Formula	Symmetry	Case	Method	Remark	Result
antipolar Pbca-HfO<sub>2</sub> with 6.25% of the host cations replaced by titanium	-	in-plane cell vectors of the polar phase's (001) plane scaled by -1% biaxial strain, own orientation of lowest energy, one special quasi-random Hf<sub>30</sub>Ti<sub>2</sub>O<sub>64</sub> cell	r²SCAN+rVV10	not checked against measurements	energy relative to the polar Pca21 film -23.7 meV per formula unit
fluorinated monoclinic ZrO<sub>2</sub>(-111) surface at a F coverage of 18.0 nm⁻²	-	reaction Zr* + 4 F* + 4 HCOOH(g) → Zr vacancy + Zr(HCOO)4(g) + 4 HF(g) at a top Zr atom (originally bonded to already come out onto the surface, 6.4 Å from its site, and has 6 F), reconstructed surface, 1.33 nm² cell	r²SCAN+rVV10	this method missed its lab check on which materials etch; the surface has many rebuilt forms, and lower ones may exist; the surface is metastable, as it has a lower form	overall reaction energy per atom removed 3.26 eV
InTaSe2	P-6m2	r2SCAN structure	HSE06 + Boltzmann transport with a constant mean free path	the same calculation in r2SCAN missed its lab check; the lattice has imaginary phonons at 295 K in one or more functionals; a component's sign depends on the scattering that is assumed	ordinary weak-field Hall coefficient at 295 K (negative if electron-like) (field along a) 7.42 ×10⁻¹⁰ m³/C; ordinary weak-field Hall coefficient at 295 K (negative if electron-like) (field along c) 0.440 ×10⁻¹⁰ m³/C; ordinary weak-field Hall coefficient at 295 K (negative if electron-like) (averaged over directions) 5.09 ×10⁻¹⁰ m³/C
PtGe<sub>2</sub>	Pnnm, No. 58	structure optimized with r2SCAN, axes chosen so that b > a > c	r²SCAN + spin-orbit coupling	-	ballistic conductance per area (across the (001) plane) 0.374 ×10¹⁵ S/m²; ballistic conductance per area (across the (100) plane) 0.344 ×10¹⁵ S/m²; ballistic conductance per area (across the (010) plane) 0.440 ×10¹⁵ S/m²; ballistic conductance per area (across the (110) plane) 0.416 ×10¹⁵ S/m²; ballistic conductance per area (across the (101) plane) 0.372 ×10¹⁵ S/m²; ballistic conductance per area (across the (011) plane) 0.391 ×10¹⁵ S/m²
*Rh(CH<sub>2</sub>CHCH<sub>2</sub>)<sub>3</sub> + *O → *Rh(CH<sub>2</sub>CHCH<sub>2</sub>)<sub>2</sub>(CH<sub>2</sub>CHCH) + *OH on Rh(211)	-	-	optB88-vdW//rev-vdW-DF2	this method puts whole depositions too far uphill	reaction energy (each species adsorbed separately) -0.59 eV
a-InGaZnO<sub>4</sub> obtained at a quenching rate of 270 K ps⁻¹	-	Zn atom (bonded to 5 O; to 6 O without the defect; 3.98 Å from the defect) at interstitial H (charge -1; as H on metal; nearest metals Zn at 1.7 Å, In at 1.9 Å, Zn at 2.6 Å, Ga at 2.8 Å and Ga at 3.0 Å)	r²SCAN	not checked against measurements; a learned potential made the glass; usually not the lowest form at this charge; without the cell's charged background, about 0.2 eV higher per unit of positive charge; with the core hole its sign may differ	initial-state Zn 1s binding-energy shift (relative to its element's mean in the defect-free film) -0.16 eV; initial-state Zn 1s binding-energy shift (relative to the same atom without the defect) -0.12 eV
C dangling bond on a top-layer C_Si antisite back-bonded to three C atoms near the polar-face SiO<sub>2</sub>/4H-SiC interface (model 4)	-	0.9 Å into the 4H-SiC from interface 1, the Si face, (0001), of 4H-SiC against SiO2, total charge 0, reaction: C• + HF → C-F + H	HISS	one path at one site in one model; not checked against measurements	energy of the initial state relative to the neutral dangling bond alone and HF in the gas -0.08 eV; energy of the transition state relative to the neutral dangling bond alone and HF in the gas 2.81 eV; energy of the final state relative to the neutral dangling bond alone and HF in the gas 1.64 eV; reaction energy from separated reactants to separated products 1.51 eV
gas-phase fragmentation of precursor ion SiCl<sub>3</sub>(OH)⁺ to product ion SiCl<sub>3</sub>⁺ and neutral OH	-	-	ωB97M-V//ωB97X-D3(BJ)	not checked against measurements	dissociation energy at 0 K 2.13 eV
the gas-phase dissociative electron attachment e⁻ + Ru(CO)3(PF3) → Ru(CO)3⁻ + PF3	-	-	B2GP-PLYP-D3(BJ)//ωB97X-D3(BJ)	not checked against measurements	thermochemical threshold energy at 0 K -0.17 eV
polar orthorhombic (Pca21) ZrO2 with Mg on 3.12% of the cation sites and compensating vacancies on 1.56% of the O sites	-	(111) film at +1% biaxial strain, one quasi-random Zr31MgO63 cell, uniform polarization reversal through the tetragonal structure	r²SCAN	the same calculation in r2SCAN+rVV10 missed its lab check; real films switch at far lower fields	intrinsic coercive field from the path's steepest slope (forward) 8.1 MV/cm; intrinsic coercive field from the path's steepest slope (backward) 5.8 MV/cm
interstitial O at the coincidence interface of C54 TiSi2(001) with Si-terminated 3C-SiC(111)	-	one solute atom per 0.59 nm², matched at 3:7 surface cells, rotated by 10.7°, SiC strained by 1.6% and 1%, with a the shortest axis and c the longest	r²SCAN	this method missed its lab check; an idealized interface, with no sites tried inside the SiC	Rice-Wang change in the work of separation per solute atom (negative if embrittling) (solute on the TiSi2 fracture surface) -0.93 eV; change in the work of separation per area (solute on the TiSi2 fracture surface) -0.25 J/m²
clean α-Al<sub>2</sub>O<sub>3</sub>(0001)	-	surface O atom (bonded to H and 3 Al; 0.1 Å below the adsorbate-free surface's top heavy atom) beside reacted HCl (split into Cl (on Al) and H (on O)), surface coverage 0.73 nm⁻²	r²SCAN+rVV10	other products may be lower	bond length O-H 0.97 Å; shortest bond length O-Al 1.87 Å; longest bond length O-Al 2.08 Å
gas-phase dissociative ionization e⁻ + SiMe(CF3) → Si(CF3)⁺ (rearranged) + CH3 + 2 e⁻	-	-	CCSD(T)//ωB97X-D3(BJ)	not checked against measurements	thermochemical threshold energy at 0 K 9.84 eV
bond scission of adsorbed Co(CH<sub>2</sub>CHCH<sub>2</sub>) that gives Co(CH<sub>2</sub>CHCH)* and H* on cobalt (0001)	-	-	optB88-vdW//rev-vdW-DF2	the same calculation in rev-vdW-DF2 missed its lab check	activation barrier from the adsorbed reactant 0.66 eV
amorphous phase of In-Ga-Zn-O with 4:2:3 cation stoichiometry	-	Zn atom (neighbours O at 1.93, 1.98, 1.99 and 2.02 Å; nearest metal Zn at 3.08 Å), defect-free quenched configuration #3	HSE06 ΔSCF on r²SCAN geometries	not checked against measurements; a learned potential made the glass	core-level Zn 2p binding-energy shift (relative to its element's mean in the defect-free film) -0.35 eV
electron attachment to an isolated Zn(CF<sub>3</sub>)<sub>2</sub> molecule with dissociation into neutral Zn(CF<sub>3</sub>) and the CF<sub>3</sub>⁻ anion	-	-	PBE0-D3(BJ)//ωB97X-D3(BJ)	not checked against measurements	thermochemical threshold energy at 0 K 1.35 eV